At the r²SCAN+rVV10 level, CsMo20Sb8P16 [P-6m2, #187] shows a net magnetic moment of 0.0 μB per atom.
At the r²SCAN level, HfCo2Si2 [P4/nmm] shows a volume of 13 Å³ per atom.
At the G₀W₀@r²SCAN, before the exciton level, HfSn2O6 [P42/mnm] shows a calculated band gap by G0W0, before the exciton of 4.65 eV.
According to band alignment in G0W0 (on r²SCAN's bands), the LiZn6IO4F12 (010) surface [Pmmm, #47] (remark: from the mean of two faces 0.8 eV apart) has an ionisation energy by G0W0 of 10.04 eV and an electron affinity by G0W0 at the most stable face of 6.35 eV.
According to r²SCANh, ordered Rb4Hf0.125Ti0.875O4 [P1, #1] has a volume of 21 Å³ per atom.
At the r²SCAN+rVV10 level, ordered In0.25Ga0.75Sb0.75As0.25 [Pmn21, #31] shows a density of 5.61 g/cm³ and a cohesive energy of 3.13 eV/atom.
According to r²SCAN+U+rVV10, MgMo3F20 [P21/c, #14] has a net magnetic moment of 0.0 μB per atom.
At the r²SCAN+rVV10 level, ordered Cs0.5K0.5Se [Pmmn, #59] shows a formation energy of -1.1 eV per atom.
At the r²SCAN+rVV10 level, Pt3Te5Se [P31m, #157] shows a density of 9.91 g/cm³, an energy above competing phases of 11 meV/atom, a cohesive energy of 4.15 eV/atom and a states at Fermi level of 0.38 per eV per atom.
At the vdW-DF-cx level, ScAl2Se4 [R-3m, #166] shows a volume of 24 Å³ per atom.
At the r²SCAN+rVV10 level, SmAcO2I2 [Pmma, #51] shows a hole self-trapping energy of 0.27 eV and a depth of the self-trapped hole's level of 1.12 eV.
At the r²SCAN level, Ba2Nb7O10 [I4/mmm, #139] shows a formation energy of -2.6 eV per atom.
According to r²SCAN, Ca5Ge2HI [I4/mcm, #140] has a density of 3.20 g/cm³, an energy above competing phases of 71 meV/atom and a cohesive energy of 3.26 eV/atom.
According to r²SCAN, Hf3O [Cmmm, #65] has a density of 13.44 g/cm³, an energy above competing phases of 26 meV/atom, a cohesive energy of 6.92 eV/atom and a states at Fermi level of 0.42 per eV per atom.
According to r²SCAN, the RuIr2Zn9 (118) surface [I4/mmm, #139] has a work function of 4.7 eV.
According to r²SCAN, the ordered Hg0.25Zn0.75S (010) surface [Pmn21, #31] has a surface energy of 0.4 J/m².
According to r²SCAN, CaYThSb3 [Imm2, #44] has a formation energy of -1.3 eV per atom.
At the r²SCAN+rVV10 level, RbPb2BiSe4 [R3m] shows a bulk modulus of 41 GPa.
According to r²SCAN+rVV10, La2YMgO5Cl [Pcca, #54] has a density of 5.59 g/cm³, an energy above competing phases of 71 meV/atom and a cohesive energy of 6.54 eV/atom.
At the r²SCAN+rVV10 level, Pr5InAs4 [Cmcm] shows a formation energy of -1.5 eV per atom.
According to r²SCAN+rVV10, InMo3SeS2 [Pm, #6] has a shear modulus of 24 GPa and a Young's modulus of 61 GPa.
At the r²SCAN level, double perovskite Ca2AlTaO6 shows an electronic permittivity of 4.00, a lowest optical vibration at Γ of 107 cm⁻¹ and a highest vibration at Γ, with the longitudinal shift of 851 cm⁻¹.
At the r²SCAN+rVV10 level, Zr2Ta2SnC3Sb [P3m1, #156] shows a net magnetic moment of 0.0 μB per atom.
At the HSE06 level, wurtzite GaN [P63mc] shows a net magnetic moment of 0.0 μB per atom.